Calculated properties

formula	system	theory	remark	result
bare Pt(111)	ordered monolayer of the phosphonic acid C7H9O3P (R-PO(OH)2 → RPO3H* + ½ H2, R = benzyl), 5 molecules per nm², 2 per cell	optB88-vdW on rev-vdW-DF2 geometries	not checked against measurements	reaction energy per molecule (from the uncoated surface and the gas, negative if favourable) -1.17 eV
an As vacancy near the interface of Al2O3 on In0.5Ga0.5As(110)	5.0 Å into the In0.5Ga0.5As from interface 1, the upper (110) face of In0.5Ga0.5As against Al2O3, at a site bonded to 2 Ga + 2 In	hybrid DFT (HSE06)	one site in one model	net spin moment (charge state -3) 0.00 μB; shortest distance across the vacancy, Ga-In (charge state -3) 2.67 Å